First-principles data

At the optB88-vdW level, BaSr3In4P4 (I4mm) (remark: doubtful: it includes the strain energy of another functional's geometry) shows an energy of mixing from SrInP and BaInP in the P4/nmm structure of 11.33 meV/atom.